First-principles data

crystal & space group & functional & remark & mixing energy relative to ZrTiO₄ and ZrSnO₄ in the Pmma structure [meV atom⁻¹] \\
\hline
Sn₃TiZr₄O₁₆ & Pmm2, orthorhombic & MACE-MPA-0 (machine-learned potential) & doubtful: the cell and its end members may not have kept one structure & 0.824 \\